Computed values

We ran DFT (PBEsol) on Si2CGe (R3m, rhombohedral) and found that its atomic volume is 14.9 Å3/atom.
When a freestanding sheet of GeBiSbTe4 (R3m, rhombohedral) (1-layer-thick film) is calculated with LDA (VWN), the theoretical direct band gap is 0.593 eV. Measurements on bulk GeBiSbTe4 (trigonal, R-3m) find a band gap of 0.2 eV.
We ran WC on ordered MgSi0.5Ge0.5O3 (Cm, monoclinic) (remark: doubtful: it includes the strain energy of another functional's geometry) and found that its formation energy from the elements is -2.48 eV/atom.
We ran DFT (r2SCAN) on gallium at the aluminum position (Ga_Al) in SrAlSi (strontium aluminum silicide) (P-6m2, hexagonal) (substitution level 1/8) and found that its lattice parameter along the a axis is 4.242 Å, its c lattice constant is 4.774 Å, its mean dopant-site bond length (CN = 3) is 2.442 Å and its relative change in volume per atom is -0.492 %.